First-principles data

Compound & Space group & Theory & Energy of formation [eV/atom] \\
\hline
orthorhombic Ca3Ag8Zn3 & Immm, no. 71 & r2SCAN meta-GGA & -0.20 \\
monoclinic TiPd8Ge2 & C2/m, no. 12 & r2SCAN meta-GGA & -0.49 \\
YAu3Ga2 & C2/m & r2SCAN meta-GGA & -0.58 \\
orthorhombic Sr2AuTe & Cmcm, no. 63 & r2SCAN+rVV10 & -1.32 \\
tetragonal W2Ir9Pt & P4/mmm, no. 123 & r2SCAN meta-GGA & -0.23 \\
monoclinic Bi(SO3)F & P2_1/m, no. 11 & r2SCAN meta-GGA & -1.55 \\
Y2GaAl2 & C2/m & r2SCAN meta-GGA & -0.58 \\
monoclinic Na2TcI8 & C2/m, no. 12 & r2SCAN+rVV10 & -0.55 \\
cubic BaPtGe & P2_13, no. 198 & r2SCAN meta-GGA & -1.02 \\
La2RhIn & Cmcm & r2SCAN meta-GGA & -0.71 \\
orthorhombic YFe6Co6 & Immm, no. 71 & r2SCAN meta-GGA & -0.10 \\
trigonal CsNaCeCl6 & P-31c, no. 163 & r2SCAN+rVV10 & -2.29 \\